Calculated properties

[DFT-PBE] zirconia (ZrO₂) in C2/m: density = 4.517 g/cm³, mean distance to the nearest neighbour = 2.016 Å, lattice constant a = 13.33 Å, lattice constant b = 4.007 Å, lattice constant c = 7.101 Å, β of the conventional cell = 107.1 ° [lab value: ZrO2 (α, P21/c): density 5.68 g/cm³]